- trigonal ZrIBr (P$\bar{3}$m1, no. 164), temperature: 300: r2SCAN+rVV10 four-phonon scattering fraction for heat-carrying modes at room temperature from the Boltzmann transport equation with r2SCAN 4 %, mean free path above which phonons carry half of the heat at room temperature (Boltzmann transport, r²SCAN) 57.9 nm
- trigonal RbZn$_2$ScS$_4$ (P$\bar{3}$m1, no. 164), temperature: 300: r2SCAN meta-GGA four-phonon scattering fraction for heat-carrying modes at room temperature from the Boltzmann transport equation with r2SCAN 8 %, mean free path above which phonons carry half of the heat at room temperature (Boltzmann transport, r²SCAN) 29.7 nm
- tetragonal BePd$_2$S$_3$ (I$\bar{4}$m2, no. 119), temperature: 300: r2SCAN meta-GGA four-phonon scattering fraction for heat-carrying modes at room temperature from the Boltzmann transport equation with r2SCAN 9 %, mean free path above which phonons carry half of the heat at room temperature (Boltzmann transport, r²SCAN) 168.9 nm
- ZrNiGe half-Heusler, temperature: 300: r2SCAN meta-GGA four-phonon scattering fraction for heat-carrying modes at room temperature from the Boltzmann transport equation with r2SCAN 5 %, mean free path above which phonons carry half of the heat at room temperature (Boltzmann transport, r²SCAN) 46.3 nm, increase in κ$_L$ from natural abundance to isotopically pure at room temperature in r2SCAN 18.7 %
- tetragonal thorium nitride chloride (ThNCl) (P4/nmm, no. 129), temperature: 300: r2SCAN meta-GGA four-phonon scattering fraction for heat-carrying modes at room temperature from the Boltzmann transport equation with r2SCAN 10 %, mean free path above which phonons carry half of the heat at room temperature (Boltzmann transport, r²SCAN) 14.8 nm
- rhombohedral LuAuO$_2$ (R$\bar{3}$m, no. 166), temperature: 300: r2SCAN meta-GGA four-phonon scattering fraction for heat-carrying modes at room temperature from the Boltzmann transport equation with r2SCAN 24 %, mean free path above which phonons carry half of the heat at room temperature (Boltzmann transport, r²SCAN) 20.7 nm
- trigonal LiThCuP$_2$ (P$\bar{3}$m1, no. 164), temperature: 300: r2SCAN meta-GGA four-phonon scattering fraction for heat-carrying modes at room temperature from the Boltzmann transport equation with r2SCAN 23 %, mean free path above which phonons carry half of the heat at room temperature (Boltzmann transport, r²SCAN) 22.4 nm
- tetragonal LaThN$_2$I (I4mm, no. 107), temperature: 300: r2SCAN+rVV10 four-phonon scattering fraction for heat-carrying modes at room temperature from the Boltzmann transport equation with r2SCAN 17 %, mean free path above which phonons carry half of the heat at room temperature (Boltzmann transport, r²SCAN) 11.4 nm